Simulation summary

tetragonal Al4Ga3Sr (space group P4/mmm) by DFT (PBEsol) -> ΔHf -0.21 eV atom⁻¹
triclinic Rb2Sb2STe3 (space group P1) by DFT-LDA (remark: doubtful: it includes the strain energy of another functional's geometry) -> ΔHf -0.50 eV atom⁻¹